First-principles data

| crystal | case | method | remark | energy to release H to an interstitial site 3.8 Å into amorphous HfO2, Fermi level at the VBM of amorphous HfO2 [eV] |
|---|---|---|---|---|
| O vacancy with added H near the amorphous HfO2/amorphous SiO2 interface | 2.0 Å deep in a-HfO2, measured from interface 1 | DFT-r2SCAN | one site in one model; the defect moves or rebonds away from this site; a lower structure may be missing; the passivant doesn't stay bonded at the defect; a nearby site is lower; a lower state of another sort isn't counted; includes a wider rearrangement of the stack; not checked against measurements | -1.33 |